{"formula": "InP (F-43m) at a substitutional Mg doping level of 7.3×10²⁰ cm⁻³ (In-site dopant fraction x = 3.7%)", "case": "periodic neutral dopants, pristine r2SCAN+rVV10 cell", "xc": "r²SCAN", "remark": "not checked against measurements", "mean lattice strain Δa/a on cell relaxation [%]": -0.089, "doping-induced linear strain coefficient β (ε = βN) [Å^3]": -1.23, "calculated lattice-strain contribution to the doping-induced band gap change [eV]": 0.016}
{"formula": "F-43m 3C-SiC with Te impurities filling 3.12% of the C sites (N_Te = 1.5×10²¹ cm⁻³)", "case": "periodically doped with neutral impurities, r2SCAN cell parameters from before doping", "xc": "r²SCAN", "remark": "not checked against measurements", "mean lattice strain Δa/a on cell relaxation [%]": 1.034, "doping-induced linear strain coefficient β (ε = βN) [Å^3]": 6.84, "calculated lattice-strain contribution to the doping-induced band gap change [eV]": 0.020}
{"formula": "GaN (space group P63mc) doped with 2.7×10²¹ cm⁻³ Mg (6.25% of the Ga sublattice)", "case": "periodically doped with neutral impurities, r2SCAN cell parameters from before doping", "xc": "r²SCAN", "remark": "not checked against measurements", "mean lattice strain Δa/a on cell relaxation [%]": 0.225, "fractional change in the c lattice constant if the supercell were relaxed [%]": 0.294, "relative linear expansion perpendicular to c expected on cell optimization [%]": 0.191, "doping-induced linear strain coefficient β (ε = βN) [Å^3]": 0.82, "calculated lattice-strain contribution to the doping-induced band gap change [eV]": -0.049}
{"formula": "GaN (P63mc) with O on 1.39% of the N sites (6.1×10²⁰ cm⁻³)", "case": "periodic array of neutral dopants, at the undoped r2SCAN lattice", "xc": "r²SCAN", "remark": "not checked against measurements", "mean lattice strain Δa/a on cell relaxation [%]": 0.111, "fractional change in the c lattice constant if the supercell were relaxed [%]": 0.158, "relative linear expansion perpendicular to c expected on cell optimization [%]": 0.088, "doping-induced linear strain coefficient β (ε = βN) [Å^3]": 1.82, "calculated lattice-strain contribution to the doping-induced band gap change [eV]": -0.025}